Ta3Nb5N8 (P-6m2), C substituting for N (site 1 of 4), 4.17% C; HSE; electronic density of states near the Fermi level (within about 0.4 eV) 0.170 states/eV per atom
Ba2AgIn2 (C2/m), cadmium substituting for indium (Cd_In) (3-fold site), 1 out of 12; HSE; electronic density of states near the Fermi level (within about 0.4 eV) 0.469 states/eV per atom
Sc4PtIn3 (P4/mmm); TM; electronic density of states near the Fermi level (within about 0.4 eV) 0.814 states/eV per atom
CaAu2 (Imma), neutral gold self-interstitial (Au_i), calculated in a cell of 24 atoms; GGA-PBEsol; electronic density of states near the Fermi level (within about 0.4 eV) 0.325 states/eV per atom
TaRuNi4 (F-43m); OFR2; electronic density of states near the Fermi level (within about 0.4 eV) 1.223 states/eV per atom; spin polarisation of the electronic states near the Fermi level -8.60 %; maximum local spin moment 0.356 μB
TaW3S2Se6 (Pm), antimony substituting for selenium (Sb_Se) (site 5 of 6), 1 out of 12; rVV10; electronic density of states near the Fermi level (within about 0.4 eV) 0.513 states/eV per atom
uranium oxyselenide (UOSe) (P4/nmm), neutral selenium-site vacancy (V_Se), calculated in a cell of 24 atoms; r²SCAN (remark: doubtful); electronic density of states near the Fermi level (within about 0.4 eV) 0.559 states/eV per atom; spin polarisation of the electronic states near the Fermi level 95.53 %
RuCo8S8 (I4/mmm); GGA-PBEsol; electronic density of states near the Fermi level (within about 0.4 eV) 0.576 states/eV per atom
Mg2YSnN (P4/mmm), neutral tin-site vacancy (V_Sn), calculated in a cell of 30 atoms; r²SCAN; electronic density of states near the Fermi level (within about 0.4 eV) 0.176 states/eV per atom
Mg6Sn5Bi (C2/m); LDA; electronic density of states near the Fermi level (within about 0.4 eV) 0.392 states/eV per atom
Au2AgIn2Sn (P-4m2), nickel substituting for gold (Ni_Au), 1 out of 8; HSE; electronic density of states near the Fermi level (within about 0.4 eV) 0.327 states/eV per atom
VAu3 (Pmmn), W substituting for V, 1 in 8; TM; electronic density of states near the Fermi level (within about 0.4 eV) 0.762 states/eV per atom; spin polarisation of the electronic states near the Fermi level 11.64 %; cell spin magnetic moment 2.383 μB; maximum local spin moment 2.056 μB
Zr2IClBr4 (Amm2); LDA; electronic density of states near the Fermi level (within about 0.4 eV) 0.569 states/eV per atom
TaW3Mo4 (Pmmm), vanadium substituting for tungsten (site 2 of 2), 1 out of 12; r2SCAN+SOC; electronic density of states near the Fermi level (within about 0.4 eV) 0.440 states/eV per atom
SrIrSi3 (Fmm2); GGA-PBEsol; electronic density of states near the Fermi level (within about 0.4 eV) 0.373 states/eV per atom
G-phase MnAl12, tin substituting for aluminum (Sn_Al), 1 out of 24; HSE; electronic density of states near the Fermi level (within about 0.4 eV) 0.235 states/eV per atom
La2SbTe3 (P4/nmm); sX-LDA; electronic density of states near the Fermi level (within about 0.4 eV) 0.166 states/eV per atom
Ti2MnFeRh2Al2 (P-4m2), neutral Al vacancy, 32-atom cell; r2SCAN+rVV10 (remark: doubtful); electronic density of states near the Fermi level (within about 0.4 eV) 0.550 states/eV per atom; spin polarisation of the electronic states near the Fermi level 0.85 %; cell spin magnetic moment 5.903 μB; maximum local spin moment 3.553 μB
Mg6Ag5Sn (Immm), antimony substituting for tin (Sb_Sn), 1 out of 4; r²SCAN; electronic density of states near the Fermi level (within about 0.4 eV) 0.260 states/eV per atom
Hf4N5 (I4/m), boron substituting for nitrogen (B_N) (4-fold site), 1 out of 20; HSE; electronic density of states near the Fermi level (within about 0.4 eV) 0.146 states/eV per atom
RuRhAl2 (Fm-3m); HSE (remark: doubtful); electronic density of states near the Fermi level (within about 0.4 eV) 0.242 states/eV per atom
Ca2LaCu4Ga2 (C2/m), neutral Cu vacancy (10-fold site), 27-atom cell; r2SCAN+rVV10; electronic density of states near the Fermi level (within about 0.4 eV) 0.561 states/eV per atom
Ru4Rh (P-3m1), platinum substituting for ruthenium (Pt_Ru) (site 1 of 4), Pt doping level: 12.5%; GGA-PBEsol; electronic density of states near the Fermi level (within about 0.4 eV) 1.015 states/eV per atom
Ti2TaNbRu2Al10 (I4/mmm); PBEsol+SOC; electronic density of states near the Fermi level (within about 0.4 eV) 0.646 states/eV per atom; mixing energy relative to TiTaRuAl5 and TiNbRuAl5 in the P4/mmm structure -0.050 meV per atom